{"formula": "4Hc-tantalum diselenide", "case": "tellurium at the selenium position (site 2 of 4), 1 in 24", "xc": "PET-OMAD-S (machine-learned potential)", "remark": "doubtful: it includes the strain energy of another functional's geometry", "energy of substitution [eV]": 0.75}
{"formula": "RuIr₂NiAl₄", "sg": "P4mm", "case": "silver at the iridium position (14-fold site), 1 in 8", "xc": "DFT (PBEsol)", "energy of substitution [eV]": 2.20}
{"formula": "B11 TiAg", "sg": "P4/nmm", "case": "copper at the silver position, 1 in 16", "xc": "vdW-DF2", "energy of substitution [eV]": 0.05}
{"formula": "Cu3SbS4", "sg": "Pmn21", "case": "Li substituting for Cu (site 1 of 2), 1 in 12", "xc": "r2SCAN meta-GGA", "energy of substitution [eV]": -1.79}
{"formula": "zirconium germanate", "sg": "C2/c", "case": "iron at the zirconium position, 1 in 4", "xc": "r2SCAN meta-GGA", "energy of substitution [eV]": 9.69}
{"formula": "InAl4BAs6", "sg": "P3m1", "case": "Sn substituting for In, 1 in 4", "xc": "DFT (PBEsol)", "remark": "doubtful: it includes the strain energy of another functional's geometry", "energy of substitution [eV]": 0.79}
{"formula": "Nb₃S₄", "sg": "P3̄m1", "case": "molybdenum at the niobium position (site 1 of 2), 1 in 12", "xc": "PET-OMat-S (machine-learned potential)", "remark": "doubtful: it includes the strain energy of another functional's geometry", "energy of substitution [eV]": 1.18}
{"formula": "PdCu₄Sb", "sg": "F4̄3m", "case": "lithium at the copper position, 1 in 16", "xc": "PET-OMat-S (machine-learned potential)", "energy of substitution [eV]": -0.58}
{"formula": "TaPtSSe3", "sg": "P3m1", "case": "Cl substituting for Se (site 3 of 3), 1 in 12", "xc": "r²SCAN+D3(BJ)", "energy of substitution [eV]": 0.28}
{"formula": "In₃Ga₂AsSb₄", "sg": "P1", "case": "lead at the indium position (next to 1 As and 3 Sb), 1 in 9", "xc": "r2SCAN meta-GGA", "remark": "doubtful", "energy of substitution [eV]": 1.05}
{"formula": "Nb2Pd", "sg": "P4/nmm", "case": "Ta substituting for Nb (next to 13 Nb and 1 Pd), 1 in 16", "xc": "mBEEF", "remark": "doubtful: it includes the strain energy of another functional's geometry", "energy of substitution [eV]": 0.00}
{"formula": "scheelite-type calcium molybdate", "case": "tin at the calcium position, 1 in 4", "xc": "HSE06 hybrid DFT", "energy of substitution [eV]": 5.34}